Computed values

r²SCAN+rVV10 predicts that Si(111) slab with H surface coverage of 2.6 atoms per square nanometre, built from the bare (2×2) surface with adatoms and rest atoms (periodic surface cell, 1.53 nm² in area) (remark: a rebuilt layer, which a real surface needn't reach) has a broken backbonds per supercell of 6.

PBEsol gives CdTiO3 perovskite (stress-free, space group Pna21, pseudocubic axes a ≤ b ≤ c) (remark: not checked against measurements) a mean polar off-centring of titanium along the a axis of 0.000 Å, a polar displacement parallel to b averaged over titanium sites of 0.000 Å and a polar displacement parallel to c averaged over titanium sites of 0.099 Å.

HSE06 gives Tc incorporated on the Hf sublattice in monoclinic hafnia (spin-polarized, total moment 1 μB at charge state -4 and 0 μB at charge state -5) (remark: one charge is never the lowest (negative U)) a (−5/−4) thermodynamic transition level above the valence band edge of 5.09 eV and a (−5/−4) thermodynamic transition level below the conduction band edge of 0.63 eV.

r²SCAN+rVV10 predicts that (1-ethyl-1,4-cyclohexadiene)(ethylbenzene)ruthenium adsorbed on a full inhibitor layer of trimethoxy(propyl)silane (bound by Si(nPr)(OMe)3 + H* → SiC5H13O2* + CH4O; 2.8 per nm²), less one molecule per cell, on a-SiO2 with an OH site density of 4.1 sites/nm² (1.45 nm² of surface per supercell) (remark: not checked against measurements; one patch of a glass that a learned potential made; the slab has a lower form) has a molecular adsorption energy (negative if bound) of -1.03 eV.

harmonic transition-state theory on r²SCAN+rVV10//rev-vdW-DF2 predicts that C–H bond scission of adsorbed CH to C* and H* on Rh(111) (remark: the same calculation in rev-vdW-DF2 missed its lab check on barriers; the slab's lower magnetic state isn't used) has a base-10 logarithm of the forward reaction rate constant in s⁻¹ at 200 °C of 3.9, a base-10 logarithm of the forward reaction rate constant in s⁻¹ at 300 °C of 5.6, a base-10 logarithm of the forward reaction rate constant in s⁻¹ at 400 °C of 6.8 and a log10 of the reverse rate constant in s⁻¹ at 300 °C, per site at unit coverages of 6.2.

r²SCAN+rVV10 predicts that a surface Ru atom (bonded to O and 9 Ru, and to O and Ru of the adsorbate; 1.0 Å below the adsorbate-free surface's top heavy atom; one of 2 alike) beside reacted RuO4 (split into O2Ru (on Ru) and 2 × O (on Ru)) on O(2×2)/Ru(0001) surface with hcp-site O at 1/4 ML coverage (adsorbate coverage of 0.99 per nm²) (remark: other products may be lower) has a ruthenium–oxygen bond length of 2.03 Å, a length of the shortest ruthenium–ruthenium bond of 2.67 Å, a max. Ru-Ru bond distance of 2.81 Å, a bond length between surface Ru and adsorbate O of 2.02 Å and a Ru–Ru bond length to the adsorbate of 2.58 Å.

HSE06 predicts that Mg hopping between interstitial positions in CuAu-I ordered InGaAs2 (space group #115) (an ordered alloy, path: the lowest for long-range travel within one plane, charge +2) (remark: a rival form or path lies close; not checked against measurements) has a lowest principal value of the elastic dipole difference, saddle point minus orientation-averaged ground state (positive = expansive) of -1.3 eV, an intermediate principal value of the saddle-point elastic dipole tensor relative to the orientation-averaged ground state (positive = expansive) of 2.0 eV and a largest principal value of the saddle-point elastic dipole tensor relative to the orientationally averaged ground-state dipole tensor (positive for lattice expansion) of 3.1 eV.

LAK on r²SCAN geometries predicts that an O atom (bonded to 1 In and 2 Zn at 1.93 to 2.17 Å) in InGaZnO4 quenched into the amorphous state at 270 K ps⁻¹ (quenched structure 4, no defects) (remark: such values missed their lab check; a learned potential made the glass) has a C_Q (e²qQ/h) of ¹⁷O of -3.15 MHz.

HSE06+D3(BJ)//r²SCAN+rVV10 predicts that an individual tungsten atom on otherwise adsorbate-free germanium (100) with rows of buckled dimers forming a p(2×2) structure (including reactions with the surface) (remark: the same calculation in r2SCAN+rVV10 missed its lab check; it reacts with the surface, and a lower structure may well be missing) has a binding energy relative to the free atom (positive = bound) of 5.20 eV.

harmonic transition-state theory on r²SCAN+rVV10//rev-vdW-DF2 predicts that MoOCl4* dissociation to MoCl4* + O* on NH/Mo(110) with 5.3 NH species/nm² (slab area 1.12 × 10⁻¹⁴ cm² per cell) (remark: the same calculation in rev-vdW-DF2 missed its lab check on clean surfaces' barriers; the layer rearranges into a higher form than its reference, and a lower one may exist; may be too fast, as any rise to the separated fragments isn't counted) has a log10 of the reactive sticking probability at 300 °C, assuming no blocking by the layer of 0.0.

rev-vdW-DF2 predicts that the dissociation of adsorbed SiCl3 into adsorbed SiCl2 and Cl on Ir(111) (remark: not checked against measurements) has a ΔEr (each adsorbed species calculated separately) of -0.48 eV.

r²SCAN gives an O atom (bonded to 3 In and 1 Zn; 2.29 Å from the defect) at interstitial H (charge -1; as H on metal; nearest metals In at 1.9 Å, In at 2.0 Å, In at 2.2 Å, In at 3.2 Å and Zn at 3.3 Å) in amorphous In-Zn-O with In:Zn = 5:1 (remark: such values missed their lab check; a learned potential made the glass; usually not the lowest form at this charge) a C_Q (e²qQ/h) of ¹⁷O of 1.62 MHz and an EFG asymmetry parameter η of 0.87.

optB88-vdW//rev-vdW-DF2 gives N(CH3)3_ads on nickel (111) (remark: the same calculation in rev-vdW-DF2 missed its lab check) an adsorption energy E_ads (negative = bound) of -1.20 eV and an E_form (ref. CH4(g), NH3(g), H2(g)) of 1.41 eV.

PBEsol gives Ti at a Cu site of the [001] Σ5 (310) symmetric tilt grain boundary in θ-CuAl2 (areal solute density 1/0.91 nm⁻²) (remark: not checked against measurements; a lower, rearranged form isn't counted) a Rice-Wang strengthening energy per solute atom (positive = strengthening, negative = embrittling), solute in its most stable site on either fracture surface of -0.28 eV.

r²SCAN on r²SCAN+rVV10 geometries predicts that a surface Co atom (bonded to 9 Co, and to P of the adsorbate; 0.1 Å above the adsorbate-free surface's top heavy atom) beside reacted PH3 (split into PH2 (on Co) and H (on Co)) on pristine cobalt (0001) substrate (adsorbate coverage of 1.19 per nm²) (remark: other products may be lower) has an initial-state Bader charge of Co (no core hole) of -0.02 e, a net Bader charge of the core-ionized cobalt atom, core-hole charge included of -0.11 e, a local spin magnetic moment on Co in the ground state of 1.59 Bohr magnetons and a spin magnetic moment localised on the cobalt site with the core-level vacancy present of 0.37 Bohr magnetons.

PBE0-D3(BJ) predicts that gaseous SiCl3(NHEt) has a shortest Si-Cl bond length (center to ligand) of 2.033 Å, a max. Si-Cl bond length (central atom to ligand) of 2.045 Å, a d(Si-N), centre to ligand of 1.676 Å, a partial charge on the central Si from IAO population analysis of 1.24 e and a net atomic charge of the central silicon atom by Bader partitioning of 3.02 e.

HSE06 + transition-state theory with a kT/h prefactor predicts that missing O atom near the interface of amorphous HfO2 with amorphous InGa3Zn2O8 (0.1 Å into the amorphous HfO2 from interface 2, total charge +2, reaction: H in the O vacancy + H on a nearby anion → the vacancy + H2) (remark: one path at one site in one model; an end point may not be fully relaxed; the reactants have a lower arrangement; not checked against measurements) has a log10 of the forward rate constant (s⁻¹) from the ZPE-corrected barrier at 125 °C of 8.1 and a log10 of the forward rate constant (s⁻¹) from the ZPE-corrected barrier at 400 °C of 10.3.

ωB97M-V//ωB97X-D3(BJ) predicts that gaseous RuClBr3 (name: tribromochlororuthenium) (remark: a ground state's spin is unsure) has a Ru 4d character of the added electron's orbital in the geometry-optimised anion of 80 %, a Br 4p character of the added electron's orbital in the geometry-optimised anion of 9 %, a Ru 5s character of the added electron's orbital in the geometry-optimised anion of 7 % and an RMS radius of the excess-electron orbital in the relaxed anion of 1.4 Å.

r²SCAN predicts that a Zn atom (with a share of the trapped electrons; neighbours O at 2.00, 2.01 and 2.04 Å; nearest metal Zn at 2.59 Å; 1.8 Å from the defect) at an O vacancy (charge 0; the missing O was bonded to 1 In and 3 Zn; nearest metals Zn at 1.4 Å, Zn at 1.8 Å, Zn at 1.9 Å, In at 2.3 Å and Zn at 3.0 Å) in amorphous In-Zn oxide (In:Zn = 1:1) (remark: not checked against measurements; a learned potential made the glass; with the core hole its sign may differ) has an initial-state chemical shift of the Zn 1s binding energy from its mean in the defect-free film of 0.89 eV and a Zn 1s BE shift (initial state only, same atom, defective minus pristine) of 0.85 eV.

DD-r²SCAN gives Ni incorporated on the Ga sublattice in β-gallium(III) oxide (space group #12) (most favourable atomic arrangement for each defect charge) (remark: the supercell may bias an open shell's anisotropy; not checked against measurements) a change in formation energy per unit tensile biaxial strain in the (001) plane for charge state -1 with the Fermi level at the valence band maximum of -57 meV/% and a formation energy strain slope, uniaxial tension ∥ [100], q = -1, EF − E_VBM = 0 of -12 meV/%.

r²SCAN ΔSCF on r²SCAN+rVV10 geometries predicts that a surface Cu atom (bonded to 9 Cu, and to Cl and Mo of the adsorbate; 0.1 Å above the adsorbate-free surface's top heavy atom; one of 2 alike) beside intact adsorbed MoCl5 on bare Cu(111) (coverage 1.14 per nm²) (remark: its lab check passed, but had no case like this; may include a change of magnetic state) has a Cu 2p3/2 core-level binding energy (CLBE, Fermi-level reference, aligned to one measured peak) of 932.72 eV, a XPS chemical shift of Cu 2p3/2 from the substrate component of -0.08 eV and a final-state (screening) contribution to the Cu 2p3/2 binding energy shift from the substrate line of -0.01 eV.

HSE06 on r²SCAN geometries gives Zr-doped β-Ga2O3 (C2/m, 2.5% of Ga sites substituted, 9.5×10²⁰ cm⁻³) (neutral dopant in a periodic supercell, site coordinated by 6 O, undoped r2SCAN lattice parameters, without SOC) (remark: this method missed its lab check) an optical mass for E ∥ a in the rigid-band model of the undoped crystal at matched electron density of 0.424 m_0, a Drude optical mass parallel to b for the undoped host bands rigidly filled with the same number of conduction electrons of 0.410 m_0 and a rigid-band electron optical mass normal to the (001) plane of the dopant-free host at the same carrier concentration of 0.405 m_0.

HSE06 predicts that an Al atom (bonded to 1 H at 1.71 Å and 5 O at 1.82 to 1.92 Å; bonded to the added H; 0.1 Å into the amorphous Al2O3 from the interface) at interstitial H (charge -1; 0.3 Å into the amorphous ZrO2 from the interface) in a stack of amorphous ZrO2 on amorphous Al2O3 (remark: one small model of the interface) has a ground-state IAO charge of Al of 1.06 e.

ωB97M-V//r²SCAN+rVV10 predicts that tricarbonyl(cycloheptatriene)molybdenum adsorbed on a full inhibitor layer of acetic acid (bound by AcOH + NH2* → C2H3O2* + NH3; 4.3 per nm²) on amorphous Si3N4, surface groups: 4.3 NH2/nm² + 4.3 NH/nm² (1.16 nm² of surface per supercell) (remark: not checked against measurements; one patch of a glass that a learned potential made; the slab has a lower form) has a molecular adsorption energy (negative if bound) of -0.96 eV.